DFT results

At the r2SCAN+rVV10 level, W(CO)6 adsorbed on an amorphous HfO2 surface carrying 6.7 F per nm² (molecularly adsorbed at 0.84 per nm²) (remark: one small patch, and a learned potential made the glass; the surface is metastable, as it has a lower form) shows a shortest O(adsorbate)-Hf(surface) bond length of 2.38 Å, a largest change in W–C bond distance upon adsorption of -0.051 Å and a largest change in C–O bond distance upon adsorption of 0.019 Å.